First-principles data

formula & symmetry & system & functional & calculated bandgap energy [eV] & experimental value \\
\hline
SnNa$_{2}$K$_{2}$O$_{4}$ & #12 & - & evGW0@r2SCAN & 2.9 & - \\
zinc blende Si$_{0.5}$Ge$_{0.5}$ & #216 & at 6 GPa & GFN1-xTB (tight binding) & 0.2 & Si0.5Ge0.5 (alloy, amorphous): optical gap = 1.43 eV (film, hydrogenated a-Si,Ge:H, about 50 at.% Ge, magnetron sputtered, Tauc plot) \\